Randomly placed interstitial B atoms in Ir (Fm-3m) (12.0 per 100 lattice sites) was studied in LDA on PBEsol geometries, where its DOS at EF equals 0.99 states/(eV atom).